1. BrCs$_2$Hg (space group Cmcm): PET-MAD-S 1.6 (machine-learned potential) ΔE$_f$ -1.16 eV atom⁻¹
2. NiPt$_9$Ta$_2$ (space group P4/mmm), neutral Ta$_\text{Pt}$ center (site 1 of 4), 24-atom supercell, referenced to the pure elements: PET-OMat-S (machine-learned potential) E$_f$ -1.68 eV
3. PbPdTh (space group F$\bar{4}$3m), Ir$_\text{Pd}$ center, sublattice concentration 1/8: DFT (PBEsol) substitution energy 0.56 eV
4. C$_5$Ta$_2$WZr$_2$ (space group C2/m), O$_\text{C}$ center (next to 3 Ta and 3 Zr), sublattice concentration 1/15: DFT (PBEsol) substitution energy -3.25 eV
5. N$_4$NbW$_2$Zr (space group P$\bar{6}$m2), neutral v$_\text{N}$ center (next to 3 W and 3 Zr), calculated in a cell of 32 atoms: DFT (PBEsol) density of states within about 0.4 eV of the Fermi energy 0.340 states/eV per atom
6. Cr$_3$Ta$_{13}$ (space group Amm2), neutral v$_\text{Cr}$ center (14-fold site), Ta-rich environment, 32 atoms per supercell: r²SCAN+SOC (remark: doubtful: it includes the strain energy of another functional's geometry) E$_f$ 3.11 eV
7. Ta2Fe3Ga (space group P63/mmc), (10-10) surface, 12.5 Å film: HSEsol WF 4.39 eV
8. wurtzite-stannite Cu$_2$MgS$_4$Si, Nb$_\text{Cu}$ center, sublattice concentration 1/8: r²SCAN+rVV10 total spin moment per cell 4 Bohr magnetons, maximum local spin moment 1.921 Bohr magnetons
9. Ni$_3$Sn$_2$Zr$_2$ (space group R3m), (11$\bar{2}$0) surface plane, 6.5 Å thin film: HISS calculated E$_{gap}$ 0.00 eV
10. epsilon-MoO$_3$, Cd$_\text{Mo}$ center, sublattice concentration 1/8: r²SCAN+rVV10 substitution energy 10.32 eV
11. Ag$_4$Au$_4$Pt (space group I4/mmm): EAM (force field) shear modulus (VRH average) 35.77 GPa, isotropic Young's modulus in the Voigt–Reuss–Hill (VRH) scheme 99.41 GPa, c$_{11}$ 218.2 GPa, c$_{12}$ 103.2 GPa, c$_{13}$ 134.8 GPa, c$_{33}$ 170.0 GPa
12. Mg2AgGaSe4 (space group I-42m): SOGGA mean atomic volume 25.0 Å³/atom
13. BrH$_2$Lu (space group R$\bar{3}$m), two-dimensional crystal, N = 2 layers: r²SCAN+D4+SOC ionisation energy 4.89 eV
14. In2Al4P5Sb (space group Cm), neutral Al vacancy (site 2 of 4), 36-atom cell, from the pure elements: hybrid DFT (HSE06) (remark: doubtful: it includes the strain energy of another functional's geometry) E$_f$ 4.70 eV
15. Hf2TiNi (space group P4/mmm), (110) surface, 4.4 Å film: DFT (r2SCAN) density of states within about 0.2 eV of the Fermi energy 0.947 states/eV per atom
16. PdTiZr (space group P4/nmm), W$_\text{Zr}$ center, sublattice concentration 1/8: PET-MAD-S 1.6 (machine-learned potential) substitution energy 1.43 eV
17. BaO$_6$SrTi$_2$ (space group P4mm): DFT (r2SCAN) mean atomic volume 12.4 Å³/atom
18. Hf$_3$N (space group P6$_3$22), neutral Ne$_\text{i}$ center, calculated in a cell of 24 atoms: v2-sregTM (remark: doubtful: the average over energy may be far from the value at the Fermi level itself, and can even change the other way) density of states within about 0.4 eV of the Fermi energy 0.468 states/eV per atom
19. CaCdPd (space group Pnma), (010) surface plane, 8.6 Å thin film: hybrid DFT (HSE06) WF 3.42 eV
20. fluorite CaF$_2$, W$_\text{Ca}$ center, sublattice concentration 1/8: DFT (LDA) (remark: doubtful: it includes the strain energy of another functional's geometry) substitution energy 12.06 eV
21. As$_5$GaIn$_4$ (space group I$\bar{4}$), (100) surface plane, 4.7 Å thin film: DFT (r2SCAN) WF 4.44 eV
22. Hf$_3$S$_5$Te (space group P3m1), As$_\text{S}$ center (site 3 of 5), sublattice concentration 1/20: rVV10 substitution energy 2.57 eV
23. HfSe$_2$SnTe$_2$ (space group C2/m): hybrid DFT (HSE06) calculated E$_{gap}$ 0.00 eV
24. CdHg$_5$Te$_6$ (space group P3m1), neutral v$_\text{Te}$ center (site 5 of 6), 36-atom supercell, referenced to the pure elements: hybrid DFT (HSE06) (remark: doubtful: it includes the strain energy of another functional's geometry) E$_f$ 1.59 eV